Simulation summary

Calculations on a Zn atom (bonded to 4 O and 1 H; to 4 O without the defect; 1.73 Å from the defect) at interstitial H (charge -1; as H on metal; nearest metals Zn at 1.6 Å, Zn at 1.7 Å, Ga at 2.7 Å, Zn at 3.1 Å and In at 3.1 Å) in low-density amorphous structure of InGaZnO4 at 5.24 grams per cubic centimetre with HSE06 on r2SCAN geometries (remark: such values missed their lab check; a learned potential made the glass; usually not the lowest form at this charge) yield a C_Q(⁶⁷Zn) of 14.7 MHz.